First-principles data

FePt(100) contact to In$_4$Te$_3$(010)
functional: r2SCAN+rVV10 with HSE06 band edges
remark: this method failed a lab check: a barrier's change between two metals on one substrate
n-type SBH: 0.05 eV
p-type SBH: 0.41 eV

MgF$_2$(100) on top of ZrN(100)
functional: r2SCAN+rVV10
remark: this method missed its lab check
static relative permittivity of the film normal to the interface: 5.32